formula, space group, method, remark, bulk modulus B_0 [GPa]
Sn₅Ge₃Te₄, Cm, r2SCAN+rVV10, -, 33
Co₄ScLa₃Ge₂Si₂, I4mm, MACE-MPA-0 (machine-learned potential), doubtful: it relaxed to a cell whose proportions differ from the given one's by over 8%, 64